Formula; Symmetry; Case; Method; Remark; Result
Tb on ZnS(110); -; -; r²SCAN with HSE06 band edges; "this method failed a lab check: a barrier's change between two contacts on one III–V crystal; this method failed a lab check: a barrier's change between two nitrides or other such compounds on Si or Ge; 4f levels left out"; "φ_Bn 1.14 eV; φ_Bp 2.21 eV"
rock-salt NbN(100)/hcp Er(10-11) interface, fit 4; -; -; r²SCAN+rVV10; -; "W_sep 2.98 J/m^2; shortest interatomic distance across the interface 2.19 Å; work function of NbN minus that of Er -0.0749 eV"
tetragonal K2PdCl4(001)/cubic KCl(100) interface; -; -; r²SCAN+rVV10; -; "W_sep 0.213 J/m^2; shortest interatomic distance across the interface 3.03 Å; interface dipole potential -1.16 eV"
I-4 ZnIn2Se4(100) on Pm-3m PbTiO3(100); -; -; r²SCAN+rVV10 with HSE06 band edges; -; "VBO (ZnIn2Se4 − PbTiO3) -0.914 eV; CBO (ZnIn2Se4 − PbTiO3) -1.80 eV"
C1 N1 Na1 O1; Cm; nonmagnetic calculation; r2SCAN; -; E_f -1.04 eV per atom
F-43m GaP(110) on R-3m RbErO2(10-14); -; -; r²SCAN+rVV10 with HSE06 band edges; 4f levels left out; "VBO (GaP − RbErO2) 0.783 eV; CBO (GaP − RbErO2) -2.09 eV"
chalcopyrite MgSiAs2; -; -; r2SCAN; -; E_f -0.42 eV per atom
1L-WSeS/1L-Mo0.5W0.5S2; -; -; r²SCAN+rVV10 with HSE06 band edges; -; CBO (WSeS − Mo0.5W0.5S2) -0.00277 eV
P213 RhSi(100) on P21/c HfO2(11-1); -; -; r²SCAN+rVV10; this method failed a lab check: work of separation; W_sep 1.17 J/m^2
Pb contact on SiGe(001); -; -; r²SCAN with HSE06 band edges; -; "φ_Bn 0.867 eV; φ_Bp 0.168 eV"
AgTc on a-ZrO2; -; -; r2SCAN; a learned potential made the glass; "electrode work function (WF) after interface cleavage 4.06 eV; work of adhesion W_ad for rigid separation 0.624 J/m^2"
tetragonal Ti5Se4(100)/hexagonal AlN(11-20); -; -; r²SCAN+rVV10 with HSE06 band edges; this method failed a lab check: a barrier's change between two metals on one substrate; "φ_Bn 2.65 eV; φ_Bp 3.00 eV"